Calculated properties

Compound, Case, Theory, Remark, Bader charge of Hf (ground state) [e], "Bader charge of Hf (with the core hole, counting its charge) [e]"
bare monoclinic HfO2(-111), "surface Hf atom (bonded to 6 O, and to Br of the adsorbate; 1.3 Å below the adsorbate-free surface's top heavy atom) beside reacted HBr (split into Br (on Hf) and H (on O)), coverage 0.76 per nm²", r2SCAN on r2SCAN+rVV10 geometries, other products may be lower, 2.61, 2.70